First-principles data

rock-salt PbSe (space group Fm-3m), As on Se's site, in the growth that favours it most, with chemical potentials relative to the elements of 0 eV for As and -1.16 eV for Se / r2SCAN+rVV10 with HSE06 band edges + a hydrogenic model with r2SCAN's band mass (remark: not checked against measurements) / formation energy (charge 0, Fermi level at VBM): 0.53 eV
gas-phase dissociative ionization of TiCl4(py) forming pyridine⁺ and neutral TiCl4 plus 2 e⁻, py: pyridine / B2GP-PLYP-D3(BJ)//ωB97X-D3(BJ) (remark: not checked against measurements) / thermodynamic threshold energy at 0 K: 9.86 eV
clean GaN(10-10) surface, C atom (in C6H16NSi; bonded to 3 H and C; C-C 1.53 Å) of reacted SiH3(NiPr2) (split into C6H16NSi (on Ga and N) and H (on Ga)), adsorbed at an areal density of 1.01/nm² / r2SCAN ΔSCF on r2SCAN+rVV10 geometries (remark: its lab check passed, but had no case like this; other products may be lower) / C 1s core-level binding energy (CLBE, from the surface's pre-adsorption vacuum level, aligned to one measured peak): 289.77 eV
gaseous HfCl4(OH2), name: aquatetrachlorohafnium / binary-encounter-Bethe (BEB) theory on G0W0 levels//ωB97X-D3(BJ) (remark: not checked against measurements) / ⟨σ_ion v⟩ for Maxwellian electrons at kT_e = 2 eV: 3.5e-16 m³/s / ⟨σ_ion v⟩ for Maxwellian electrons at kT_e = 3 eV: 3.5e-15 m³/s / ⟨σ_ion v⟩ for Maxwellian electrons at kT_e = 5 eV: 2.6e-14 m³/s / ⟨σ_ion v⟩ for Maxwellian electrons at kT_e = 10 eV: 1.4e-13 m³/s
(0001)-oriented β-Si3N4 with a mixed surface termination of F (6.0 per nm²) and NH (6.0 per nm²), etch step (*N)2SiF2 + Cl(g) → (*N)SiClF2 + *N• (Cl• breaking the Si-N back bond, from the Si side; once the site has reacted with 1 HF; the site also has a dative bond to *NH2), 1.50 nm² surface cell / HSE06-D3(BJ)//r2SCAN+rVV10 with a CCSD(T) cluster correction (remark: this method missed its lab check on barriers; any barrier to the etchant's arrival is left out; semilocal DFT tends to lower or remove radicals' barriers; the saddle covers only a later part of the step; the saddle may be that of another motion; without the halogen atom's spin-orbit coupling) / energy of the transition state relative to the isolated reactants: 0.28 eV
amorphous Ta2O5 with 4.7 OH groups/nm², Hf atom (bonded to 4 Cl, and to 2 O of the surface) of intact adsorbed HfCl4, adsorbed at an areal density of 0.79/nm² / HSE06 ΔSCF on r2SCAN+rVV10 geometries (remark: not checked against measurements; one small patch, and a learned potential made the glass; the surface is metastable, as it has a lower form; less sure for a transition metal in a compound) / ΔEB(Hf 4f7/2) relative to Hf bound to 4 Cl in HfCl4(g): -2.44 eV
Nb_i in amorphous Ta4N, optimized from starting points in the largest free-volume pockets, avg. over sites / r²SCAN (remark: a learned potential made the glass) / net Bader charge on Nb in the relaxed resting position: 0.41 e / atomic volume of Nb at its relaxed site from Bader analysis: 16.1 Å^3 / m_Nb at the local minimum: 0 μ_B / equilibrium distance between Nb and the closest atom: 2.31 Å
reaction ZrCp2Cl* → ZrCp2* + Cl* on Al-terminated D023-ZrAl3(110) / r2SCAN+rVV10//rev-vdW-DF2 (remark: the same calculation in rev-vdW-DF2 missed its lab check; the barrier may be far too high, as the path may not begin at the reactant's lowest pose) / forward barrier Ea,fwd, referenced to the adsorbed reactant: 0.80 eV
amorphous In-Ga mixed oxide with a molar In-to-Ga ratio of 1:2, O atom (bonded to 1 In and 2 Ga; 1.77 Å from the defect) at interstitial H (charge +1; as a hydroxyl; nearest metals Ga at 2.5 Å, In at 2.6 Å, Ga at 2.6 Å, In at 2.7 Å and In at 2.9 Å) / HSE06 on r2SCAN geometries (remark: such values missed their lab check; a learned potential made the glass) / ¹⁷O C_Q: 5.11 MHz
non-crystalline In–Ga–Zn oxide with [In]:[Ga]:[Zn] = 3:2:1, H atom (of a hydroxyl; nearest O at 0.972 and 2.31 Å; its O has Ga at 1.91 Å (which has 4 O), In at 2.34 Å (6 O)) at an O vacancy holding two H (charge +2; as one H on metal and a hydroxyl; the missing O was bonded to 2 In and 1 Ga; nearest metals In at 2.0 Å, In at 2.1 Å, Ga at 2.8 Å, Ga at 3.0 Å and Ga at 3.4 Å) / HSE06 on r2SCAN geometries (remark: such values missed their lab check, which had only other elements; a learned potential made the glass) / ²H quadrupole coupling constant C_Q: 0.284 MHz / asymmetry parameter η of the electric field gradient tensor: 0.06
carbon (space group Fd-3m), Ca substitutional (Ca_C), uncharged / PBEsol (remark: rough, as its electronic state depends on the k-points) / shortest Ca–C distance around Ca (×2): 1.84 Å / calcium–carbon separation for the 3rd to 4th closest neighbouring carbon atoms: 2.05 Å
non-crystalline In–Ga–Zn oxide with [In]:[Ga]:[Zn] = 1:4:1, Ga atom (bonded to 4 O; 2.89 Å from the defect) at an O vacancy with one H 2.6 Å away (charge -1; as H on metal; the missing O was bonded to 1 In and 2 Ga; the metals nearest to the vacant site are Ga at 1.4 Å, In at 1.9 Å, Ga at 2.1 Å, Zn at 3.1 Å and Ga at 3.4 Å) / HSE06 on r2SCAN geometries (remark: such values missed their lab check; a learned potential made the glass; metals trap two of the electrons, and in HSE06 such forms are almost never as stable as charge +1) / ⁷¹Ga quadrupolar coupling constant C_Q: 16.0 MHz
TiAlN2 (space group I41/amd), I interstitial (I_i), alternative low-energy site, I replacing and ejecting N, neighbours 3 Al + 3 Ti + 11 N, displaced N host atoms, 0.10 Å from closest ideal N position / RPBE on rescaled r2SCAN geometries (remark: not checked against measurements; the small cell strains the interstitial, raising its energy) / energy above the r2SCAN-preferred site, which has I next to 3 Al, 3 Ti and 11 N with host N pushed off the lattice sites, without zero-point energy: 0.15 eV
H-passivated Ge(111) surface with one H bonded to each top-layer Ge, band of the rock of CH3 bonded to Si (the 3rd highest in wavenumber of 3 such; one mode per cell) at the reacting site after the step Ge-H* + SiMe3(NMe2) → Ge-SiMe3* + HNMe2, cell area 1.2 nm² / rev-vdW-DF2 (remark: the product may have lower forms) / harmonic vibrational frequency: 669 cm⁻¹
gaseous CaS, name: calcium monosulfide / binary-encounter-Bethe (BEB) theory on G0W0 levels//ωB97X-D3(BJ) (remark: not checked against measurements) / ⟨σ_ion v⟩ for Maxwellian electrons at kT_e = 2 eV: 4.8e-15 m³/s / ⟨σ_ion v⟩ for Maxwellian electrons at kT_e = 3 eV: 1.9e-14 m³/s / ⟨σ_ion v⟩ for Maxwellian electrons at kT_e = 5 eV: 6.4e-14 m³/s / ⟨σ_ion v⟩ for Maxwellian electrons at kT_e = 10 eV: 1.8e-13 m³/s
reaction Ir(Me-amd)(CO)2* → Ir(CH3NC(CH3)NCH2)(CO)2* + H* on Ir(111) precovered with 6.2 CN per nm², 1.61 nm² cell, Me-amd: N,N'-dimethylacetamidinate / RPBE//rev-vdW-DF2 (remark: this method puts whole depositions too far uphill; the layer rearranges into a higher form than its reference, and a lower one may exist; the search may have missed a lower arrangement of the layer) / energy change of the surface reaction, each species adsorbed on its own: 2.78 eV
a Si dangling bond (backed by three Si) near the interface of SiO2 on Si(001) (model 3), 0.8 Å into the Si from interface 2, total charge 0, reaction: Si• + H2O → Si-OH + H / RPBE + transition-state theory with a kT/h prefactor (remark: one path at one site in one model; the bonds that change differ from those named; the released atom ends up bonded, not free; an end point may not be fully relaxed; the path dips below its end; the products have a lower arrangement; not checked against measurements) / log10 of the ZPE-corrected reverse rate constant in s⁻¹ at 125 °C: 4.9 / log10 of the ZPE-corrected reverse rate constant in s⁻¹ at 400 °C: 8.4
non-crystalline In–Ga–Zn oxide with [In]:[Ga]:[Zn] = 1:3:6, O atom (bonded to 1 In, 1 Ga and 2 Zn; 2.75 Å from the defect) at an O vacancy holding one H (charge -1; as H on metal; the missing O was bonded to 1 In, 1 Ga and 2 Zn; nearest metals Zn at 1.5 Å, Ga at 1.7 Å, Zn at 2.0 Å, In at 2.6 Å and Ga at 3.5 Å) / r²SCAN (remark: not checked against measurements; a learned potential made the glass; metals trap two of the electrons, and in HSE06 such forms are almost never as stable as charge +1; without the cell's charged background, about 0.2 eV higher per unit of positive charge; with the core hole its sign may differ) / O 1s XPS binding energy shift (initial-state approximation) referenced to the mean of all O sites in the defect-free film: -0.24 eV / ΔEB(O 1s, initial state) with respect to the same site in the defect-free cell: -0.24 eV
the reaction cyclo[CH(SiCl3)CHCHCHCH]* → cyclo[CH(SiCl2)CHCHCHCH]* + Cl* on Si-terminated HfSi(210) (axes b < c < a) / optB88-vdW//rev-vdW-DF2 (remark: not checked against measurements) / energy change of the surface reaction, each species adsorbed on its own: -2.08 eV
hydroxylated monoclinic HfO2(001), with 7.6 bridging OH per nm², after adsorbing 0.9 HCl per nm², removal of one surface atom as H2O(g), 1.05 nm² cell / HSE06//r2SCAN+rVV10 (remark: not checked against measurements; an upper bound) / E_rem, lowest value among the sites found, any ligands sourced from the surface: 1.61 eV
amorphous In-Ga mixed oxide with a molar In-to-Ga ratio of 1:1, Ga atom (neighbours O at 1.81, 1.84, 1.88 and 1.89 Å; nearest metal Ga at 3.18 Å; 2.4 Å from the defect) at interstitial H (charge +1; as a hydroxyl; nearest metals Ga at 2.4 Å, Ga at 2.7 Å, In at 2.8 Å, In at 2.8 Å and In at 2.8 Å) / r²SCAN (remark: not checked against measurements; a learned potential made the glass; without the cell's charged background, about 0.2 eV higher per unit of positive charge; with the core hole its sign may differ) / Ga 1s XPS binding energy shift (initial-state approximation) referenced to the mean of all Ga sites in the defect-free film: 0.43 eV / ΔEB(Ga 1s, initial state) with respect to the same site in the defect-free cell: 0.34 eV
iron disilicide (space group P4/mmm), randomly located silicon vacancy defects (V_Si), 6.2 per 100 lattice sites, i.e. 9% of the Si sublattice, ferromagnetic initialization, static lattice, directionally averaged / r2SCAN + Kubo-Greenwood on PBEsol geometries (remark: the host has few or slow carriers, so it may be off severalfold; some moments ended antiparallel, which may not be the lowest order; not fully relaxed; this functional tends to overestimate metals' moments) / residual electrical resistivity of the up-spin subband alone (initial moments taken as spin up): 270 μΩ-cm / spin-down residual resistivity (spin antiparallel to the initial moments): 400 μΩ-cm
amorphous In-Zn mixed oxide with a molar In-to-Zn ratio of 1:2, O atom (neighbours Zn at 1.86 Å (which has 4 O), Zn at 1.90 Å (4 O), Zn at 1.90 Å (4 O)), sample 6, generated by quenching, no defect introduced, smeared by 1 eV, energy axis anchored to the peak position measured for ZnO / r2SCAN with half a core hole (remark: not checked against measurements; a learned potential made the glass) / X-ray absorption cross-section σ at O K-edge peak 1 of 3: 0.97 Mb / O K-edge XANES peak height (absolute cross section, 2nd of 3 peaks): 0.97 Mb / photoabsorption cross-section σ at the 3rd of 3 O K-edge peaks: 0.72 Mb
4H-SiC (P63mc) with Be on 6.25% of the C sites (3.0×10²¹ cm⁻³), periodic array of neutral dopants, site beside 4 Si (quasi-cubic), at the undoped r2SCAN lattice, site symmetry 3m, no spin-orbit coupling / LAK on r2SCAN geometries (remark: not checked against measurements; another form is close in energy, and other methods may prefer it; the valence band edge is ill-defined) / calculated majority-channel Be p gap-level centroid, E − E_VBM: 0.74 eV / calculated E − EV at the bottom of the majority-spin Be p gap level: 0.18 eV / calculated maximum energy of the majority-spin Be p-derived gap states above the VBM: 1.08 eV / in-gap Be p-level filling (majority spin): 97 % / Be projection of the majority-spin Be p-like in-gap band: 29 %